Computed values

With PBEsol, we obtain for an In(Ge) center in MnCo₂Ge in Fm-3m (sublattice concentration 1/8) a density of states within about 0.4 eV of the Fermi level of 0.429 states/eV per atom, a spin polarisation near the Fermi level of 63.05 %, a net spin moment of the cell of 39.02 μB and a largest spin moment on one atom of 3.011 μB.

Calculations on NbMoO5 in P4/nmm with PBEsol yield a density of states within about 0.4 eV of the Fermi level of 0.309 states/eV per atom.

Calculations on a neutral Ca interstitial in Ca6VO8 in I4/mmm (30-atom cell) with r2SCAN (remark: doubtful: the average over energy may be far from the value at the Fermi level itself, and can even change the other way) yield a density of states within about 0.4 eV of the Fermi level of 0.158 states/eV per atom.

With r2SCAN, we obtain for Sn substituting for Ge (site 1 of 2) in SrMgRh2Ge2 in P4mm (1 in 8) a density of states within about 0.4 eV of the Fermi level of 0.382 states/eV per atom.